Crystal	System	Theory	Remark	Result
a free-standing (001) film of 6 cation layers cut from polar orthorhombic (Pca21) HfO2	polar axis c, at -1.5% biaxial strain, with 1 × (OH⁻ added on the positive face and H⁺ added on the negative face) per 25 Å² cell	r2SCAN+rVV10	not checked against measurements; sensitive to the arrangement of H	vacuum level difference between the polar faces (positive minus negative) -0.36 eV
Co dopant at the coincident-lattice interphase boundary between Ru(0001) and body-centred cubic Ta(110)	substituting on the most open Ru site, one solute atom per 0.76 nm², matched at 6:5 surface cells, rotated by 19.5°, Ta strained by 0.2% and -1.8%	r2SCAN	not checked against measurements; an idealized interface, with no sites tried inside the Ta	segregation energy ΔE_seg from a bulk Ru substitutional site (negative if bound) -0.29 eV
a free-standing (111) film of 5 cation layers cut from cubic (Fm-3m) ZrO2	at -1.5% biaxial strain, bare, held to its symmetry	r2SCAN+rVV10	not checked against measurements	in-plane stress along the 7.08 Å cell edge in the bulk crystal at the same strain (tensile positive) -4.92 GPa; transverse in-plane stress in an equally strained bulk crystal (⊥ to the cell's 7.08 Å side, tension taken as positive) -4.94 GPa; unsigned in-plane shear stress of the strain-matched bulk in the direction of the 7.08 Å cell edge 0.02 GPa
reaction Al(acac)(CH3)2* → Al(CH3)2* + acac* on Rh(211)	acac: acetylacetonate	RPBE//rev-vdW-DF2	only an estimate, as no saddle converged; the reactant is unbound in this method, so this means little	intrinsic activation energy of the surface step, from the adsorbed reactant 0.83 eV
argutite (GeO2)	interstitial H atom	DD-RSH-CAM	-	dNN(H–O) at q = +1 0.96 Å
gas-phase dissociative electron attachment e⁻ + Zr(NHMe)4 → Zr(NHMe)3 + NHMe⁻	-	ωB97M-V//ωB97X-D3(BJ)	not checked against measurements	thermochemical reaction threshold ΔE(0 K) 3.56 eV
gas-phase reaction MgCp2(NH3) → MgCp2 + NH3	-	a collision-limit estimate on CCSD(T)//PBE0-D3(BJ)	not checked against measurements	upper-bound log10 k(p→∞) at 200 °C, with k in s⁻¹ 12.1; upper-bound log10 k(p→∞) at 300 °C, with k in s⁻¹ 12.8
the gas-phase dissociation CrOBr → CrBr + O	-	r2SCAN-D4//ωB97X-D3(BJ)	not checked against measurements	energy required to break the bond at T = 0 K 5.19 eV
elementary step CHCC(C)CHCHC* + O* → CCHCHC(C)CC* + OH* on Ir(211)	-	RPBE//rev-vdW-DF2	-	activation barrier with respect to the separately adsorbed reactants 1.99 eV
gaseous Mg(SH)2⁺	doublet, cation of: bis(sulfanyl)magnesium	ωB97X-D3(BJ)	-	energy of zero-point vibrations 0.510 eV; smallest harmonic wavenumber 148 cm-1; max. harmonic vib. freq. 2730 cm-1
Pca2₁ HfO2 with 3.12% Mg on cation sites, compensated by vacancies on 1.56% of O sites	uniform switching with polar-spacer interchange, (111) film, ε_biax = -2%, one quasirandom Hf31MgO63 cell	r2SCAN+rVV10	-	average anion displacement during polarization switching, measured against the cations 0.574 Å; path-averaged Z* per anion -1.95 e
gaseous TiCl3(OAc)	name: (acetato)trichlorotitanium	ωB97X-D3(BJ)	-	energy of zero-point vibrations 1.535 eV
amorphous SiO2 surface bearing 4.1 OH groups per nm²	reaction [C2H3O2]* + Mo(NtBu)2(NMe2)2 → NMe2* + [C2H3O2]Mo(NtBu)2(NMe2) (Mo(NtBu)2(NMe2)2 = bis(tert-butylimido)bis(dimethylamido)molybdenum) at a full inhibitor layer of acetic acid (bound by AcOH + OH* → C2H3O2* + H2O; 3.4 per nm²), simulation cell cross-section 1.45 nm²	ωB97M-V//r2SCAN+rVV10	not checked against measurements; from a constrained structure, not a true saddle; one patch of a glass that a learned potential made; the slab has a lower form	transition-state energy referenced to the reactants at infinite separation 0.17 eV; activation barrier from the adsorbed state 1.15 eV
Pca2₁ ZrO2 with 18.8% Bi on cation sites, compensated by vacancies on 4.69% of O sites	fully relaxed (zero stress), one Zr26Bi6O61 SQS realization, single ferroelectric domain, Voigt axes 1 ∥ long lattice vector and 3 ∥ P counted from fluorite	PBEsol	not checked against measurements; a more distorted form of the stress-free polar phase is lower	33 component of the piezoelectric stress tensor e -1.06 C/m²; 31 component of the piezoelectric stress tensor e -1.72 C/m²; 32 component of the piezoelectric stress tensor e -2.48 C/m²; 15 component of the piezoelectric stress tensor e -0.32 C/m²; 24 component of the piezoelectric stress tensor e 0.45 C/m²
initially pristine wurtzite-phase ZnO (10-10) after 1 O → 2 Cl exchange at 3.0 O per nm²	reaction O(surface) + Cl2(g) → 2 Cl(surface) + 1/2 O2(g), 1.34 nm^2 surface supercell	HSE06//r2SCAN+rVV10	not checked against measurements; a rebuilt layer, which a real surface needn't reach	integral reaction energy at this coverage, averaged from zero coverage -1.71 eV
amorphous InGaZnO4 of low density (5.53 g/cm³)	O atom (neighbours Ga at 1.85 Å (which has 4 O), In at 2.08 Å (5 O), In at 2.09 Å (5 O)), defect-free, quenched sample 3, 1 eV broadening, energy scale calibrated to ZnO's measured peak	r2SCAN with half a core hole	not checked against measurements; a learned potential made the glass	oxygen K-edge photoabsorption cross section at peak 1 of 4 0.98 Mb; O K-edge XAS peak cross-section (peak 2 of 4) 0.80 Mb; O K-edge XANES intensity at the top of peak 3 of 4 (as a cross section) 0.83 Mb; O K-edge XAS peak cross-section (peak 4 of 4) 0.64 Mb